Calculated properties

Q: What does DFT-PBEsol give for B transport along the coincidence interface of Cu(111) with TaN(0001) of WC type, N-terminated (matched at 4:3 surface cells, rotated by 30°, TaN strained by -0.6% and -0.6%) (remark: the same calculation in r2SCAN missed its lab check; an idealized interface)?
A: The relative energy of substitutional B, referenced to the most stable B state there is 0.00 eV and the ΔE(B_i) relative to the most stable B state there is 0.31 eV.

Task: estimate the DFT (r2SCAN) result for B diffusion along the coincidence interface of Rh(111) with bcc Ta(110) (matched at 6:5 surface cells, rotated by 19.5°, Ta strained by -0.4% and -2.4%) (remark: this method missed its lab check; an idealized interface).
Answer: relative energy of substitutional B, referenced to the most stable B state there 0.87 eV and ΔE(B_i) relative to the most stable B state there 0.00 eV

Task: estimate the DFT-PBEsol result for B transport along the Σ9 (114)[11̄0] symmetric tilt GB in bcc W (remark: the same calculation in r2SCAN missed its lab check).
Answer: relative energy of substitutional B, referenced to the most stable B state there 2.04 eV and ΔE(B_i) relative to the most stable B state there 0.00 eV